Computed values

o-phase Hf0.5Zr0.5O2(100) on an amorphous SiO2 layer, O vacancy with added 2 H (charge +4; 0.7 Å into the amorphous SiO2 from the interface; nearest its centre are O at 1.1 Å, Si at 1.5 Å and O at 1.6 Å) in a stack; PBEsol on HSE06 geometries (remark: atoms' shifts narrowly missed their lab check; one small model of the interface; the alloy is an ordered stand-in; the passivant doesn't stay bonded at the defect); initial-state O 1s XPS shift produced by the defect at a single atomic site 3.9 Å from its center: 1.10 eV; initial-state contribution to the defect-induced O 1s binding-energy shift ΔEB of an individual atom 4.0 Å from the defect center (algebraically lower of 2 distinct shifts at that distance): 0.93 eV; defect-induced chemical shift of the oxygen 1s binding energy (initial state, one atom, higher-valued of 2 environments at 4.0 Å from the defect centre): 1.28 eV; initial-state O 1s XPS shift produced by the defect at a single atomic site 4.4 Å from its center: 1.04 eV; initial-state O 1s XPS shift produced by the defect at a single atomic site 4.5 Å from its center: 0.90 eV; initial-state O 1s XPS shift produced by the defect at a single atomic site 4.7 Å from its center: 0.82 eV
SiO2/Si0.5Ge0.5(001) strained to Si, O vacancy (charge 0; 2.2 Å into the amorphous SiO2 from the interface; nearest its centre are Si at 1.3 Å, Si at 1.4 Å and O at 2.3 Å) in a stack; PBEsol on HSE06 geometries (remark: atoms' shifts narrowly missed their lab check; one small model of the interface; the alloy is an ordered stand-in); initial-state O 1s XPS shift produced by the defect at a single atomic site 4.0 Å from its center: 0.02 eV; initial-state Si 2p XPS shift produced by the defect at a single atomic site 4.0 Å from its center: 0.06 eV
ZrO2/SiO2 gate stack on Si(001), Si dangling bond (backed by three Si) (charge -1; 0.2 Å into the Si from the Si/SiO2 interface at the channel's upper face; nearest its centre are Si at 0.0 Å, Si at 2.4 Å and Si at 2.4 Å) in a stack; PBEsol on HSE06 geometries (remark: atoms' shifts narrowly missed their lab check; one small model of the interface); initial-state O 1s XPS shift produced by the defect at a single atomic site 4.4 Å from its center: -0.20 eV
GeO2/Ge(001) stack, O vacancy (charge 0; 3.5 Å into the amorphous GeO2 from the interface; nearest its centre are Ge at 1.4 Å, Ge at 1.4 Å and O at 2.6 Å) in a stack; PBEsol on HSE06 geometries (remark: atoms' shifts narrowly missed their lab check; one small model of the interface); initial-state O 1s XPS shift produced by the defect at a single atomic site 3.0 Å from its center: 0.10 eV; initial-state Ge 2p XPS shift produced by the defect at a single atomic site 3.3 Å from its center: 0.03 eV; initial-state O 1s XPS shift produced by the defect at a single atomic site 3.4 Å from its center: 0.00 eV; initial-state O 1s XPS shift produced by the defect at a single atomic site 3.6 Å from its center: -0.08 eV; initial-state O 1s XPS shift produced by the defect at a single atomic site 3.7 Å from its center: -0.07 eV; initial-state Ge 2p XPS shift produced by the defect at a single atomic site 3.7 Å from its center: 0.01 eV
Hf0.5Zr0.5O2/SiO2 on Si(001), O vacancy (charge 0; 1.7 Å into the amorphous SiO2 from the SiO2/Hf0.5Zr0.5O2 interface nearest the channel's lower face; nearest its centre are Si at 1.4 Å, Si at 1.5 Å and O at 2.4 Å) in a stack; PBEsol on HSE06 geometries (remark: atoms' shifts narrowly missed their lab check; one small model of the interface); initial-state ΔBE(O 1s) due to the defect (single atom, 2nd highest ΔBE of 3 site types 2.8 Å from defect center): 0.04 eV; initial-state O 1s core-level shift (CLS) in binding energy due to the defect for a single atom at 2.8 Å from its centre (highest in value of 3 inequivalent sites there): 0.11 eV; initial-state Si 2p XPS shift produced by the defect at a single atomic site 2.9 Å from its center: -0.05 eV; initial-state O 1s XPS shift produced by the defect at a single atomic site 3.1 Å from its center: 0.05 eV; initial-state O 1s XPS shift produced by the defect at a single atomic site 3.2 Å from its center: 0.04 eV; initial-state Zr 3d XPS shift produced by the defect at a single atomic site 3.5 Å from its center: -0.01 eV
amorphous SiO2 sandwiched between W(110) electrodes with 1.8 additional O atoms/nm², O vacancy (1.7 Å into the amorphous SiO2 from the electrode's outer plane; nearest its centre are Si at 1.1 Å, O at 1.9 Å and W at 2.0 Å) in a stack; PBEsol on r2SCAN geometries (remark: atoms' shifts narrowly missed their lab check; one small model of the interface; the stack has a lower, rebuilt form); initial-state O 1s XPS shift produced by the defect at a single atomic site 3.9 Å from its center: -0.02 eV; initial-state contribution to the defect-induced O 1s binding-energy shift ΔEB of an individual atom 4.0 Å from the defect center (algebraically lower of 2 distinct shifts at that distance): -0.07 eV; defect-induced chemical shift of the oxygen 1s binding energy (initial state, one atom, higher-valued of 2 environments at 4.0 Å from the defect centre): 0.00 eV
amorphous HfO2/monolayer WSe2 stack, O vacancy (charge 0; 6.4 Å into the amorphous HfO2 from the interface; nearest its centre are Hf at 2.0 Å, Hf at 2.0 Å and Hf at 2.0 Å) in a stack; PBEsol on HSE06+D3(BJ) geometries (remark: atoms' shifts narrowly missed their lab check; one small model of the interface); initial-state O 1s XPS shift produced by the defect at a single atomic site 3.5 Å from its center: -0.06 eV; initial-state Hf 4f XPS shift produced by the defect at a single atomic site 3.5 Å from its center: -0.04 eV
HfO2-covered GaN(0001), N dangling bond (backed by three Ga) (charge -1; 0.9 Å into the GaN from the interface at the N face (000-1) of GaN; nearest its centre are N at 0.0 Å, Ga at 1.9 Å and Ga at 1.9 Å) in a stack; PBEsol on HSE06 geometries (remark: atoms' shifts narrowly missed their lab check; one small model of the interface); change in O 1s binding energy on introducing the defect (initial-state model, 3-atom average at 3.1 Å from the defect centre): -0.24 eV; defect-induced N 1s core-level binding energy shift (initial-state approximation, mean of 2 atoms at 3.2 Å from the defect centre, lower-valued of 2 groups there): -0.32 eV; defect-induced initial-state N 1s binding-energy shift averaged over 3 atoms 3.2 Å from the defect center (higher-valued of 2 site types at that distance): -0.24 eV; initial-state Ga 2p XPS shift produced by the defect at a single atomic site 3.2 Å from its center: -0.27 eV; initial-state N 1s XPS shift produced by the defect at a single atomic site 3.3 Å from its center: -0.12 eV
non-crystalline HfO2 layer over a non-crystalline SiO2 underlayer, O vacancy with added H (charge +1; 1.2 Å into the amorphous HfO2 from the interface; nearest its centre are H at 0.0 Å, Hf at 2.0 Å and Hf at 2.2 Å) in a stack; PBEsol on HSE06 geometries (remark: atoms' shifts narrowly missed their lab check; one small model of the interface); defect-induced chemical shift of the oxygen 1s binding energy (initial state, one atom, higher-valued of 2 environments at 2.6 Å from the defect centre): 0.39 eV; initial-state O 1s XPS shift produced by the defect at a single atomic site 2.8 Å from its center: 0.22 eV; defect-induced O 1s core-level binding energy shift (initial-state approximation, single atom at 3.1 Å from the defect centre, 3rd highest in value of 3 groups there): 0.19 eV; initial-state ΔBE(O 1s) due to the defect (single atom, 2nd highest ΔBE of 3 site types 3.1 Å from defect center): 0.27 eV; initial-state O 1s core-level shift (CLS) in binding energy due to the defect for a single atom at 3.1 Å from its centre (highest in value of 3 inequivalent sites there): 0.35 eV; initial-state O 1s XPS shift produced by the defect at a single atomic site 3.2 Å from its center: 0.14 eV